Calculated properties

An Ag-on-Ni substitution in Ni4CuIn (F-43m) (1 in 16) was studied in OFR2 (remark: not the ground state; doubtful: it includes the strain energy of another functional's geometry), where its substitution energy equals 1.06 eV.

BeCd3SeTe3 (Cm) was studied in hybrid DFT (HSE06), where its polycrystalline shear modulus in the Voigt-Reuss-Hill approximation equals 17.81 GPa, its isotropic Young's modulus in the Voigt–Reuss–Hill (VRH) scheme equals 47.16 GPa, its Poisson's ratio (Hill) equals 0.324, its longitudinal acoustic velocity (polycrystalline average) equals 3.505 km/s, its polycrystalline transverse sound velocity equals 1.790 km/s and its Debye temperature from elastic constants equals 191.8 K.